Compound, System, Functional, Remark, Result
"silanol-terminated SiO2 (α-cristobalite, (101) face) with 4.9 single ≡Si–OH sites per nm²", "Cu atom (in C5HCuF6O2; bonded to 2 O, and to O of the surface) of the adsorbed product of the step O-H* + Cu(hfac)2 → O-Cu(hfac)* + Hhfac, coverage 0.61 per nm²", r2SCAN+rVV10, the product may have lower forms, "shortest Cu–O bond length 1.87 Å; largest bonded Cu–O distance 1.92 Å; adsorbate–substrate bond distance d(Cu–O) 1.78 Å; height along the surface normal, measured from the adsorbate-free slab's topmost heavy atom 1.0 Å"
product complex of the vapor-phase ligand redistribution TaH(CH3)3Cl + SiH4 → TaH2(CH3)3 + SiH3Cl, singlet, ωB97M-V//ωB97X-D3(BJ), not checked against measurements, enthalpy at 298 K with respect to the infinitely separated reactants 22.2 kJ mol⁻¹
amorphous oxide of In and Ga in the atomic ratio 2:1, "In atom (with a share of the trapped electrons; neighbours O at 2.09, 2.14, 2.22 and 2.40 Å; nearest metal In at 2.76 Å; 2.55 Å from the defect) at interstitial H (charge -1; as a hydroxyl; nearest metals Ga at 2.5 Å, In at 2.5 Å, In at 2.9 Å, In at 2.9 Å and Ga at 2.9 Å)", r2SCAN ΔSCF, "not checked against measurements; a learned potential made the glass; metals trap two of the electrons, and in HSE06 such forms are almost never as stable as charge +1; includes a lasting rearrangement of the glass; without the cell's charged background, about 0.2 eV higher per unit of positive charge", "EB(In 3d) − ⟨EB(In 3d, defect-free film)⟩ -0.10 eV"
elementary step CNH* → NH* + C* on Ti5Si3(0001) with mixed Si/Ti termination, -, RPBE//rev-vdW-DF2, not checked against measurements; the program warned about an electronic state; an adsorbed atom has sunk below the surface, energy of reaction with all species adsorbed separately -3.38 eV